Simulation summary

r2SCAN+D3(BJ) run on Hf2SnS3Se3 (space group P3m1), +3% biaxial strain in the (0001) plane, other dimensions held finished: average nearest-neighbor distance ⟨dNN⟩ = 2.636 Å, minimum distance from S to its nearest neighbors = 2.570 Å, largest S–ligand distance in the first coordination shell = 2.614 Å